Computed values

## Al2Fe8Si (C2/m)
r²SCAN, with independent particles results
film's extinction coefficient k at 193 nm: 1.71
film's refractive index n at 193 nm: 1.98
thickness for an optical density of 3 at 193 nm: 62 nm

## CsCl-type indium monotelluride
r²SCAN+rVV10, with independent particles results
film's extinction coefficient k at 193 nm: 2.18
film's refractive index n at 193 nm: 0.97